{"formula": "Ta5VCN5", "sg": "P3m1", "xc": "BEEF-vdW", "N(E) within ~0.4 eV of EF [states/eV per atom]": 0.309}
{"formula": "IrC2", "sg": "Immm", "xc": "HSE", "N(E) within ~0.4 eV of EF [states/eV per atom]": 0.266}
{"formula": "Pd4Mg3In5", "sg": "P-43m", "xc": "OFR2", "N(E) within ~0.4 eV of EF [states/eV per atom]": 0.443}
{"formula": "Co3IrNi", "sg": "Cm", "xc": "HSE", "N(E) within ~0.4 eV of EF [states/eV per atom]": 0.362, "spin polarisation in the vicinity of the Fermi level [%]": -38.80, "largest on-site spin moment [Bohr magnetons]": 2.254, "ΔH_mix relative to Ir4Ni (I4/m) and Co4Ni (I4/m) [meV atom⁻¹]": -54.41}
{"formula": "MoS3", "sg": "Imma", "xc": "r²SCAN", "N(E) within ~0.4 eV of EF [states/eV per atom]": 0.632, "maximum zone-centre vibrational frequency of the computational cell [cm-1]": 455.6}
{"formula": "TaZrVN3", "sg": "P3", "case": "constrained to the TaNbVN3 lattice", "xc": "HISS+SOC", "N(E) within ~0.4 eV of EF [states/eV per atom]": 0.211}
{"formula": "Bi2Rh", "sg": "C2/m", "xc": "HSE", "remark": "doubtful", "N(E) within ~0.4 eV of EF [states/eV per atom]": 0.454}
{"formula": "ZrTiN", "sg": "Cmmm", "xc": "vdW-DF", "N(E) within ~0.4 eV of EF [states/eV per atom]": 0.599, "ΔH_mix relative to Zr2N (Pnnm) and Ti2N (Pnnm) [meV atom⁻¹]": 23.32}
{"formula": "LaAgCuZn3", "sg": "Amm2", "xc": "r2SCAN+D4", "N(E) within ~0.4 eV of EF [states/eV per atom]": 0.465}
{"formula": "Hf2ZrS2Se2Te2", "sg": "C2/m", "xc": "SCAN+rVV10", "N(E) within ~0.4 eV of EF [states/eV per atom]": 0.163, "ΔH_mix relative to Hf3S2Se2Te2 (C2/m) and Zr3S2Se2Te2 (C2/m) [meV atom⁻¹]": -8.098}
{"formula": "Li2CaLa3Co3Cu3", "sg": "C2", "xc": "GGA-PBEsol", "N(E) within ~0.4 eV of EF [states/eV per atom]": 0.637, "maximum zone-centre vibrational frequency of the computational cell [cm-1]": 327.9}
{"formula": "Zn3N2", "sg": "C2/m", "xc": "r²SCAN", "N(E) within ~0.4 eV of EF [states/eV per atom]": 0.029}
{"formula": "Y2ZrC2N", "sg": "C2/m", "xc": "HSE", "N(E) within ~0.4 eV of EF [states/eV per atom]": 0.329, "ΔH_mix relative to Y2ZrN3 (P-3m1) and Y2ZrC3 (P-3m1) [meV atom⁻¹]": -14.13}
{"formula": "PbSi5C4Ge2", "sg": "P3m1", "xc": "SCAN", "N(E) within ~0.4 eV of EF [states/eV per atom]": 0.148}
{"formula": "V3Mo2", "sg": "Fmmm", "xc": "r2SCAN-L", "N(E) within ~0.4 eV of EF [states/eV per atom]": 1.121}
{"formula": "Rb2In2PbSn", "sg": "P4mm", "xc": "DFT-LDA", "remark": "doubtful", "N(E) within ~0.4 eV of EF [states/eV per atom]": 0.312}
{"formula": "HfTa2Zr3N6", "sg": "P-6m2", "case": "constrained to the HfTa2Nb3N6 lattice", "xc": "OFR2", "N(E) within ~0.4 eV of EF [states/eV per atom]": 0.348}
{"formula": "TiMoSi4C6", "sg": "Pmm2", "xc": "MS1", "N(E) within ~0.4 eV of EF [states/eV per atom]": 0.223}
{"formula": "La6SbAs3Se2", "sg": "C2", "case": "constrained to the Y6SbAs3Se2 lattice", "xc": "GGA-PBEsol", "N(E) within ~0.4 eV of EF [states/eV per atom]": 0.313}
{"formula": "Ti6Cu2RuZn3", "sg": "Cmmm", "xc": "GGA-PBEsol", "N(E) within ~0.4 eV of EF [states/eV per atom]": 0.870, "shear modulus (VRH average) [GPa]": 43.43, "Young's modulus E in the Hill approximation [GPa]": 118.5, "maximum zone-centre vibrational frequency of the computational cell [cm-1]": 283.1, "ΔH_mix relative to Ti2RuZn (P4/mmm) and Ti2CuZn (P4/mmm) [meV atom⁻¹]": -8.603, "Voigt-Reuss-Hill Poisson ratio ν_VRH": 0.364}
{"formula": "ScZrNiZn", "sg": "P4mm", "xc": "GGA-PBEsol", "N(E) within ~0.4 eV of EF [states/eV per atom]": 0.866, "maximum zone-centre vibrational frequency of the computational cell [cm-1]": 254.6}
{"formula": "BaSrNi2O6", "sg": "Fm-3m", "xc": "r²SCAN", "remark": "doubtful", "N(E) within ~0.4 eV of EF [states/eV per atom]": 0.794, "spin polarisation in the vicinity of the Fermi level [%]": -51.59}
{"formula": "Y4HfZrN6", "sg": "C2/m", "xc": "SCAN+rVV10", "N(E) within ~0.4 eV of EF [states/eV per atom]": 0.184}
{"formula": "HfTi2N2", "sg": "C2/m", "xc": "r²SCAN", "N(E) within ~0.4 eV of EF [states/eV per atom]": 0.380}